Computed values

Compound & Space group & System & Functional & Electron affinity [eV] \\
\hline
Cs2PbCl2Br2(100) surface & I4/mmm, #139 & 11.2 Å film & HISS & 1.99 \\
RbCaSb & - & (100) slab, about 11 Å thick, with Sr for the outermost Ca & vdW-DF3-opt2 & 2.49 \\
VPO5 & - & neutral vanadium-on-P antisite defect in a sheet, 28-atom cell & LDA & 6.42 \\
Hg5S3Se2 & C2 & (100) surface, 14.2 Å film & r2SCAN & 5.10 \\